According to CCSD(T)//ωB97X-D3(BJ), the gas-phase dissociation Ru(CO)(CNMe) → Ru(CNMe) + CO (CNMe: methyl isocyanide) (remark: not checked against measurements; some of this molecule's thresholds have a large triples correction; a ground state's spin is unsure) has a ΔE_diss(0 K) of 2.14 eV.

According to rev-vdW-DF2, rutile NiF2 (remark: not checked against measurements; open d shells are described poorly without a U) has a harmonic-phonon reaction enthalpy for formation from solid Ni and F2 gas (298 K, 1 bar) of -1.762 eV/atom.

According to dielectric-dependent range-separated hybrid r2SCAN, W adsorbed on free-standing single-layer 2H-WSe2 (remark: the same atoms are lower as another defect; a charge is only barely stable; such values missed their lab check) has a charge-state transition level (-2/-1) referenced to the VBM of 2.56 eV, a charge-state transition level (-2/-1) under the CBM of 0.02 eV and a defect level ε(-1/-2) with respect to the vacuum level of -3.21 eV.

At the harmonic transition-state theory on r2SCAN+rVV10//rev-vdW-DF2 level, Al(CH3)3Br(ads) → Al(CH3)3(ads) + Br(ads) on the W(110) surface (remark: the same calculation in rev-vdW-DF2 missed its lab check on barriers; a bond is so stretched that an adsorbate may be little more than its pieces; no saddle, as the path falls straight to the products; further bonds break past the saddle) shows a log10 kf(200 °C) in s⁻¹ of 11.2, a log10 kf(300 °C) in s⁻¹ of 11.4 and a log10 kf(400 °C) in s⁻¹ of 11.5.